DFT results

Task: estimate the HSE result for FeRuSi₈ (#65).
Answer: formation energy -0.06 eV per atom

Q: What does LAK give for Ga3NSb2 (Pmm2)?
A: The density of states within about 0.4 eV of the Fermi level is 0.143 states/eV per atom.

Task: estimate the MACE-MPA-0 (machine-learned potential) result for TiSi₂C₃ (#156) (at 5 GPa).
Answer: volume 11.1 Å³ per atom

Q: What does HSE give for GaMoO4F (P4/nmm) (at 8 GPa)?
A: The lowest optical phonon at the zone centre (negative if imaginary) is -120.1 cm⁻¹.

Task: estimate the HSE result for MgCu₂In₂S₅ (#8).
Answer: calculated smallest direct gap 1.309 eV

Task: estimate the PET-OMat-S (machine-learned potential) result for PdNi₂Ga (#123) (-1.6% biaxial strain in the (110) plane) (remark: without LO-TO splitting).
Answer: highest zone-center phonon 265 cm⁻¹

Q: What does r²SCAN give for Pd₃S₂ (#155) (remark: without LO-TO splitting)?
A: The highest zone-center phonon is 282 cm⁻¹.

Task: estimate the GGA-PBEsol result for ordered In₀.₅GaAl₀.₅NP (#6).
Answer: formation energy -0.28 eV per atom

Q: What does r²SCAN give for LiHg₂AlSe₄ (#82) (+2% biaxial strain in the (110) plane) (remark: without LO-TO splitting)?
A: The highest zone-center phonon is 354 cm⁻¹.

Task: estimate the GGA-PBEsol result for Ag₂HgSnTe₄ (#121) (remark: without LO-TO splitting).
Answer: highest zone-center phonon 178 cm⁻¹

Q: What does r²SCAN give for GaAlB2Sb4 (Pmm2) (+2% biaxial strain in the (001) plane) (remark: without LO-TO splitting)?
A: The highest zone-center phonon is 504 cm⁻¹.

Q: What does HSE give for ordered Ge₀.₆₂₅Sn₀.₃₇₅ (#160)?
A: The volume is 27.4 Å³ per atom.

Q: What does PET-OMAD-S (machine-learned potential) give for ordered GaAs₀.₆Sb₀.₄ (#160)?
A: The volume is 25.0 Å³ per atom.

Task: estimate the PET-OMat-S (machine-learned potential) result for TiSi₄C₅ (#8).
Answer: volume 11.2 Å³ per atom

Q: What does vdW-DF-C09 give for HfCuAg (I4mm)?
A: The calculated band gap is 0.00 eV.

Q: What does HSE give for Ga₄Al₃P₇ (#160)?
A: The calculated band gap is 2.13 eV.

Task: estimate the LDA result for GeSi2C2Sn (P3m1) (remark: doubtful: it includes the strain energy of another functional's geometry).
Answer: formation energy 0.49 eV per atom

Task: estimate the B1WC result for ordered Mg₀.₅Cd₀.₂₅Zn₀.₂₅Te (#156).
Answer: calculated smallest direct gap 2.003 eV

Q: What does LAK give for Pb₃HgS₂Te₂ (#156)?
A: The calculated band gap is 0.25 eV.

Q: What does GGA-PBEsol give for Ta₂SiC (#71)?
A: The bulk modulus is 191 GPa.

Q: What does GGA-PBEsol give for BaSrSc4In2Ga2 (Amm2)?
A: The lowest optical phonon at the zone centre (negative if imaginary) is 53.98 cm⁻¹.

Q: What does r²SCAN give for Zn2SnGePAs3 (P1)?
A: The formation energy is -0.25 eV per atom.

Q: What does r²SCAN give for InBiO₄ (#65) (+0.75% biaxial strain in the (001) plane) (remark: without LO-TO splitting)?
A: The highest zone-center phonon is 668 cm⁻¹.

Task: estimate the PET-MAD-S 1.6 (machine-learned potential) result for ScBSe₃ (#167).
Answer: lowest optical phonon at the zone centre (negative if imaginary) 61.09 cm⁻¹, mean lattice thermal conductivity at 300 K 4.732 W/(m K), lattice thermal conductivity across the c axis at 300 K 4.505 W/(m K), lattice thermal conductivity along the c axis at 300 K 5.186 W/(m K) and mean lattice thermal conductivity at 300 K with a single isotope of each element 4.917 W/(m K)